Simulation summary

Compound  Space group  Case  Method  Remark  Result
WTiO4  P21  -  HSE06 hybrid DFT  -  computed lowest direct bandgap 0.600 eV
IrCu2O5  C2/c  selenium-for-oxygen substitution (Se_O) (2-fold site), 1-in-30 replacement  DFT (PBEsol)  -  DOS within ~0.4 eV of EF 0.681 states/eV per atom
B4P2AsSb  R3m  (11-20)-oriented surface, slab thickness = 6.7 Å  HSE06 hybrid DFT  doubtful: it includes the strain energy of another functional's geometry  γ_surf 1.42 J m⁻²
EuPdGe3  I4mm  (100) surface, 4.4 Å film  HSE06 hybrid DFT  -  computed bandgap 0.00 eV
Na2PdO3  C2/m  neutral lithium in an interstitial position (Li_i), 36-atom host supercell  BLYP  -  computed HOMO-LUMO gap 0.247 eV
RbMnO6I  P312  neutral O vacancy, 27-atom cell  r2SCAN meta-GGA  -  total spin magnetic moment of the cell 8.999 Bohr magnetons; largest atomic spin magnetic moment 2.801 Bohr magnetons
Sr3Ag2Zn2P4  P-3m1  tellurium-for-phosphorus substitution (Te_P) (3-fold site), 1-in-12 replacement  DFT (PBEsol)  -  DOS within ~0.4 eV of EF 0.234 states/eV per atom
Ta3Mo  P21/m  (010)-oriented surface, slab thickness = 9.2 Å  DFT-LDA  -  DOS within ~0.2 eV of EF 0.938 states/eV per atom
PdAu6Sn  P-6m2  lead-for-tin substitution (Pb_Sn), 1-in-6 replacement  r²SCAN-L  -  DOS within ~0.4 eV of EF 0.320 states/eV per atom
SrMg5P4  P-3m1  -  MACE-MPA-0 (machine-learned potential)  -  volume per atom 21.3 Å^3/atom
CoNiCu3  I4mm  (110) surface, 3.5 Å film  HSE06 hybrid DFT  doubtful: it includes the strain energy of another functional's geometry  γ_surf 1.47 J m⁻²
VNi5In  P4/mmm  neutral vanadium-on-nickel antisite (10-fold site), vs. pure elements, 28 atoms/cell  DFT-LDA  doubtful: it includes the strain energy of another functional's geometry  energy of formation 1.10 eV
MnIr3  Pm-3m  -  DFT (PBEsol)  -  total magnetic moment per atom 0.48 Bohr magnetons per atom
Ba2CaTeO6  Fm-3m  (110) surface, 11.8 Å film  r²SCAN+SOC  -  ionization energy 5.53 eV
Mg2HgZnSe4  I-42m  (100)-oriented surface, slab thickness = 5.9 Å  N12  -  conduction band minimum below the vacuum level 4.50 eV
HfV3N4  Pm-3m  -  SevenNet-l3i5 (machine-learned potential)  doubtful: the cell and its end members may not have kept one structure  energy of mixing ΔE_mix (reference states: HfN and VN, both in space group Fm-3m) 50.24 meV atom⁻¹